Calculated properties

- Ga vacancy near the interface of a SiO₂ layer on a GaN(1-100) substrate, 1.5 Å into the GaN from interface 2, at a site bonded to 4 N: TASK (remark: one site in one model; shallow levels aren't counted; the defect moves or rebonds away from this site) stable charge state at the VBM of GaN 3 e, thermodynamically stable charge state at E_F = E_CBM in GaN -3 e